With r²SCAN+rVV10, we obtain for a C atom (in a molecule with no bond to the surface; bonded to H and 2 C) of intact adsorbed hexafluoroacetylacetone (enol) on α-cristobalite SiO2(101) with 4.9 single silanols per nm² (coverage 0.61 per nm²) a bond length d(C-H) of 1.08 angstrom, a d_min(C–C) of 1.36 angstrom, a longest C-C bond distance of 1.43 angstrom and a vertical distance above the highest heavy atom of the adsorbate-free surface of 2.4 angstrom. Calculations on a C atom (bonded to 2 H, C and S) of intact adsorbed BuSH on Mo(110) (clean surface) (adsorbed at a surface density of 0.89 × 10¹⁴ per cm²) with r²SCAN+rVV10 (remark: at best metastable, as a reacted form is lower) yield a bond length d(C-H) of 1.09 angstrom, a C–C bond length of 1.51 angstrom, a bond length d(C-S) of 1.85 angstrom and a vertical distance above the highest heavy atom of the adsorbate-free surface of 3.3 angstrom. Calculations on a C atom (in C3H5O2; bonded to 3 H and C) of reacted EtCOOH (split into C3H5O2 (on Hf) and H (on O)) on (1̄11)-oriented monoclinic HfO₂ after surface hydroxylation (2.3 × 10¹⁴ terminal and 2.3 × 10¹⁴ bridging OH groups/cm²) (adsorbed at a surface density of 0.76 × 10¹⁴ per cm²) with r²SCAN+rVV10 (remark: other products may be lower) yield a bond length d(C-H) of 1.09 angstrom, a C–C bond length of 1.52 angstrom and a vertical distance above the highest heavy atom of the adsorbate-free surface of 2.3 angstrom. With r²SCAN+rVV10, we obtain for a C atom (in C5H6F3O2; bonded to H, O and 2 C) of reacted trifluoroacetylacetone (enol) (turned into C5H6F3O2 (with H from the slab, on Si)) on Si(100)-(2×1):H with H–Si–Si–H dimers (adsorbed at a surface density of 0.85 × 10¹⁴ per cm²) (remark: other products may be lower) a bond length d(C-H) of 1.10 angstrom, a bond length d(C-O) of 1.43 angstrom, a d_min(C–C) of 1.49 angstrom, a longest C-C bond distance of 1.53 angstrom and a vertical distance above the highest heavy atom of the adsorbate-free surface of 2.5 angstrom.